{"formula": "BaAu3Cd2(310) slab", "sg": "#63", "xc": "r2SCAN", "work function Φ [eV]": 3.3}
{"formula": "Nb4MoMn(102) slab", "sg": "#123", "case": "ISPIN = 1", "xc": "r2SCAN", "work function Φ [eV]": 4.3}
{"formula": "La2Pt4Ga3(021) slab", "sg": "#64", "xc": "r2SCAN", "work function Φ [eV]": 4.2}
{"formula": "TiW7", "sg": "P4/mmm", "case": "(113) surface", "xc": "r2SCAN", "work function Φ [eV]": 4.4}
{"formula": "σ-Ta2Al", "sg": "P42/mnm", "case": "(001) surface", "xc": "r2SCAN", "work function Φ [eV]": 4.1}
{"formula": "Sc3Zr2In3(10-12) slab", "sg": "#193", "xc": "r2SCAN", "work function Φ [eV]": 4.0}
{"formula": "Hf2N", "sg": "P42/mnm", "case": "(111) surface", "xc": "r2SCAN", "work function Φ [eV]": 4.1}
{"formula": "Fe8Co2Si(31-2) slab", "sg": "#12", "xc": "r2SCAN", "work function Φ [eV]": 4.8}